{"compound": "(2×1)-reconstructed Si(001) slab with the remaining surface sites capped by H atoms", "system": "reaction GeH3SiH3(g) → GeH3* + SiH3* (dissociative adsorption) at the two atoms of one dimer (bare Si and bare Si), A_cell = 2.36 nm²", "method": "HSE06-D3(BJ)//r2SCAN+rVV10 with a ωB97M-V cluster correction", "remark": "r2SCAN+rVV10 missed its lab check on barriers; a lower path may exist", "activation energy from the adsorbed state [eV]": 1.14, "transition state energy ETS referenced to the non-interacting reactants [eV]": 0.52, "reverse activation energy [eV]": 3.32, "largest energy rise from any state to any later state along the reaction coordinate [eV]": 1.14}
{"compound": "α-cristobalite SiO2(101) slab with a surface concentration of 4.9 F atoms per nm²", "system": "ligand transfer F* + B(CH3)3 → CH3* + BF(CH3)2, which hands CH3 to a top Si atom (originally bonded to 3 O and 1 F), 1.63 nm² slab cell", "method": "rev-vdW-DF2//r2SCAN+rVV10", "remark": "r2SCAN+rVV10 missed its lab check on barriers", "activation energy from the adsorbed state [eV]": 1.76, "apparent activation barrier relative to the separated reactants [eV]": 1.50, "ETS − E_products(ads) [eV]": 2.08, "highest overall barrier between any state and a later state, with the desorption step counted [eV]": 1.76}